First-principles data

formula & symmetry & system & theory & remark & result \\
\hline
MgZr$_{2}$In & Fmmm & - & r²SCAN+SOC & - & calculated electronic band gap 0.00 eV \\
ordered Zn$_{0.75}$Cd$_{0.25}$ & Pm$\bar{3}$m & - & WC & - & calculated electronic band gap 0.00 eV \\
CdP$_{2}$O$_{6}$ (cadmium metaphosphate) & P$\bar{3}$1m & - & r²SCAN+D4 & - & frequency of the lowest Γ-point optical mode (negative values denote imaginary frequencies) 148.4 cm^-1; average high-frequency dielectric constant 3.330; mean long-wavelength refractive index 1.825; n$_{e}$ − n$_{o}$ -0.043 \\
BaMnNiSb$_{2}$ & F222 & - & GGA-PBEsol & - & magnetic moment 0.67 Bohr magnetons per atom \\
V$_{5}$MoN$_{6}$ & P$\bar{6}$2m & - & PET-OMat-S (machine-learned potential) & - & frequency of the lowest Γ-point optical mode (negative values denote imaginary frequencies) 267.8 cm^-1 \\
In$_{5}$Ga$_{2}$Sb$_{7}$ & R3m & - & r²SCAN & - & frequency of the lowest Γ-point optical mode (negative values denote imaginary frequencies) 21.72 cm^-1; isotropic average of the lattice thermal conductivity tensor at 300 K 10.00 W m⁻¹ K⁻¹; κ$_{L}$ perpendicular to c at 300 K 10.91 W m⁻¹ K⁻¹; phonon thermal conductivity along the c-axis at 300 K 8.185 W m⁻¹ K⁻¹; isotropic average of the lattice thermal conductivity tensor at 300 K in the absence of isotopic disorder 10.07 W m⁻¹ K⁻¹ \\
TaOI2 & C2/m & - & DFT-LDA & doubtful: it includes the strain energy of another functional's geometry & ΔH$_{f}$ -1.70 eV/atom \\
Y$_{2}$NBi & P4/nmm & - & HSE12+SOC & - & average DOS within approximately ±0.2 eV of the Fermi level 0.024 states/eV per atom \\
Li$_{4}$Mg$_{2}$ZnCdAs$_{4}$ & I$\bar{4}$2m & - & GGA-PBEsol & doubtful & ε(0) 15.8 \\
SnPb3CGe3 & P3m1 & - & r²SCAN & - & volume 27.5 A^3/atom \\
Li$_{2}$SrOsO$_{6}$ & Fm$\bar{3}$m & - & HSE & - & ΔH$_{f}$ -1.27 eV/atom \\
AgZn2AlTe4 & I-42m & - & r²SCAN & - & CBM effective mass 0.13 m₀ \\
InNH$_{2}$ & P3m1 & - & HLE16 & - & calculated electronic band gap 2.93 eV \\
AlFBrI & R3m & constrained to the ScFBrI lattice & HSE06+D3 & - & mean nearest-neighbor separation 2.535 Å; mean distance between the aluminum site and the 3 closest atoms 2.209 Å \\
Sr$_{2}$AgGa & P4/mmm & - & GGA-PBEsol & - & volume 28.2 A^3/atom \\
ordered Mg$_{0.2}$Cd$_{0.8}$Te & I$\bar{4}$m2 & biaxially strained by -3% in the (001) plane & r²SCAN & - & strain energy per atom 8.242 meV atom⁻¹; average in-plane normal stress (+ tensile, − compressive) -1.295 GPa \\